Calculated properties

Calculations on Hf4ZrSnN8 [Amm2] with HSE06 yield an average bond length from Sn to its 6 closest atoms of 2.285 Å. Calculations on HfZrSn2S8 [P2/m] with r²SCAN+D3(BJ) yield an average bond length from Sn to its 6 closest atoms of 2.570 Å. With r²SCAN, we obtain for TiSnSi2O8 [Pmmm] an average bond length from Sn to its 6 closest atoms of 1.987 Å. With r²SCAN+rVV10, we obtain for Sn2PtSe6 [C2/m] an average bond length from Sn to its 6 closest atoms of 2.708 Å. Calculations on PbCd3SnTe5 [Cm] with r²SCAN yield an average bond length from Sn to its 6 closest atoms of 3.141 Å and an average bond length from Cd to its 6 closest atoms of 3.085 Å. With r²SCAN+rVV10, we obtain for SnMoPtSe6 [Cm] an average bond length from Sn to its 6 closest atoms of 2.754 Å and an average bond length from Mo to its 6 closest atoms of 2.564 Å. Calculations on Sn2PtS4Se2 [Cm] with HSE06+D3 yield an average bond length from Sn to its 6 closest atoms of 2.603 Å. Calculations on V2SnO6 [Cm] with r²SCAN yield an average bond length from Sn to its 6 closest atoms of 2.057 Å and an average bond length from V to its 6 closest atoms of 1.951 Å. Calculations on Sn2Se3Te [Cc] with rev-vdW-DF2 yield an average bond length from Sn to its 6 closest atoms of 2.818 Å. Calculations on Ni2CuAgInSn [Amm2] with r²SCAN yield an average bond length from Sn to its 6 closest atoms of 2.600 Å. With r²SCAN, we obtain for YAgSnPbS4 [P2/m] an average bond length from Sn to its 6 closest atoms of 2.897 Å and an average bond length from Pb to its 6 closest atoms of 2.977 Å. Calculations on SnPtTa4Te12 [P-1] with r²SCAN+D3(BJ) yield an average bond length from Sn to its 6 closest atoms of 2.909 Å. With GGA-PBEsol, we obtain for Ge2SnSiO8 [Imm2] an average bond length from Sn to its 6 closest atoms of 2.020 Å. Calculations on SnGeTe2 [Cmcm] with r²SCAN+rVV10 yield an average bond length from Sn to its 6 closest atoms of 3.098 Å. Calculations on Cu2Fe2Co2Sn3Ge [Pmm2] with GGA-PBEsol yield an average bond length from Sn to its 6 closest atoms of 2.573 Å.